Calculated properties

## Li<sub>2</sub>BaAu<sub>3</sub> in Cmcm, (130) facet
GGA-PBEsol results
surface energy σ: 0.7 J m-2

## Sb<sub>5</sub>Se<sub>5</sub>S<sub>2</sub> in P1, (-221) facet
r²SCAN results
remark: perhaps lowered by a distortion
surface energy σ: 0.1 J m-2

## Ag16GaB15Se32 in I-4, (100) surface
r²SCAN results
remark: perhaps lowered by a distortion
surface energy σ: 0.5 J m-2

## AgCu<sub>2</sub>SbTe<sub>4</sub> in I-42m, (102) facet
r²SCAN results
surface energy σ: 0.3 J m-2

## NbS<sub>2</sub>ICl in P-1, (10-1) facet
r2SCAN+rVV10 results
surface energy σ: 0.3 J m-2

## BaY<sub>2</sub>S<sub>4</sub> in Pnma, (302) facet
r²SCAN results
surface energy σ: 0.8 J m-2

## KNaBi<sub>2</sub>Ti<sub>4</sub>O<sub>12</sub> in Amm2, (110) facet
r²SCAN results
remark: perhaps lowered by a distortion
surface energy σ: 1.0 J m-2

## PbLa<sub>2</sub>Se<sub>4</sub> in I-42d, (112) facet
r2SCAN+rVV10 results
surface energy σ: 0.7 J m-2

## Fe2Pd6Cu in Fmmm, (133) surface
r²SCAN results
surface energy σ: 1.6 J m-2

## La<sub>2</sub>W<sub>3</sub>O<sub>12</sub> in C2/c, (023) facet
r²SCAN results
surface energy σ: 0.6 J m-2

## KTaWO<sub>6</sub> in Ima2, (010) facet
r²SCAN results
surface energy σ: 0.9 J m-2

## Sr<sub>2</sub>CuGaO<sub>3</sub>S in P4/nmm, (101) facet
r²SCAN results
surface energy σ: 0.9 J m-2

## Cs<sub>2</sub>PbBi<sub>2</sub> in Ibam, (010) facet
r2SCAN+rVV10 results
surface energy σ: 0.2 J m-2

## ScRhSi<sub>2</sub> in Pnma, (211) facet
r²SCAN results
surface energy σ: 1.6 J m-2

## CsYSe2 in R-3m, (10-14) surface
r²SCAN results
surface energy σ: 0.3 J m-2

## CaAuBi in F-43m, (331) surface
r2SCAN+rVV10 results
surface energy σ: 0.9 J m-2